First-principles data

orthorhombic Mg-Au-In compound MgAu2In2 (Pmmn, #59); r2SCAN; n(Au 5d) per atom summed over filled states: 9.7; EF-referenced center of mass of the occupied Au 5d partial DOS: -5.20 eV; n(In 5s) per atom summed over filled states: 1.3; EF-referenced center of mass of the occupied In 5s partial DOS: -5.77 eV; n(In 5p) per atom summed over filled states: 2.4; EF-referenced center of mass of the occupied In 5p partial DOS: -3.42 eV
Y4MgRuCu2 (R-3m); r2SCAN; n(Y 4d) per atom summed over filled states: 2.2; EF-referenced center of mass of the occupied Y 4d partial DOS: -1.74 eV; n(Ru 4d) per atom summed over filled states: 7.6; EF-referenced center of mass of the occupied Ru 4d partial DOS: -1.75 eV; n(Cu 3d) per atom summed over filled states: 9.7; EF-referenced center of mass of the occupied Cu 3d partial DOS: -2.96 eV
cubic Nb-Co-Ru-Ga compound NbCoRuGa (F-43m, #216); r2SCAN; n(Nb 4d) per atom summed over filled states: 4.1; EF-referenced center of mass of the occupied Nb 4d partial DOS: -3.24 eV; n(Co 3d) per atom summed over filled states: 7.8; EF-referenced center of mass of the occupied Co 3d partial DOS: -2.44 eV; n(Ru 4d) per atom summed over filled states: 7.4; EF-referenced center of mass of the occupied Ru 4d partial DOS: -2.84 eV
Na2Cu(OH)4 (Pna21); r2SCAN+U; n(Cu 3d) per atom summed over filled states: 9.2; occupied Cu 3d band center relative to the valence band maximum: -3.29 eV; n(O 2p) per atom summed over filled states: 5.1; occupied O 2p band center relative to the valence band maximum: -3.14 eV; n(H 1s) per atom summed over filled states: 0.3; occupied H 1s band center relative to the valence band maximum: -5.93 eV
orthorhombic C2H3N (Cmc2_1, #36); r2SCAN+rVV10; n(C 2p) per atom summed over filled states: 2.8; occupied C 2p band center relative to the valence band maximum: -3.03 eV; n(H 1s) per atom summed over filled states: 0.6; occupied H 1s band center relative to the valence band maximum: -3.42 eV; n(N 2p) per atom summed over filled states: 3.6; occupied N 2p band center relative to the valence band maximum: -0.97 eV
triclinic C7H7N3OS (P-1, #2); r2SCAN+rVV10; n(N 2p) per atom summed over filled states: 3.4; occupied N 2p band center relative to the valence band maximum: -4.50 eV; n(S 3p) per atom summed over filled states: 3.8; occupied S 3p band center relative to the valence band maximum: -3.58 eV
rhombohedral CuNi2Fe3(PO4)6 (R3, #146); r2SCAN+U; n(P 3p) per atom summed over filled states: 1.0; EF-referenced center of mass of the occupied P 3p partial DOS: -5.13 eV; n(O 2p) per atom summed over filled states: 5.1; EF-referenced center of mass of the occupied O 2p partial DOS: -3.00 eV
tetragonal magnesium nickel silicide (MgNi4Si6) (I-42m, #121); r2SCAN; n(Ni 3d) per atom summed over filled states: 8.9; EF-referenced center of mass of the occupied Ni 3d partial DOS: -3.51 eV; n(Si 3p) per atom summed over filled states: 2.9; EF-referenced center of mass of the occupied Si 3p partial DOS: -4.67 eV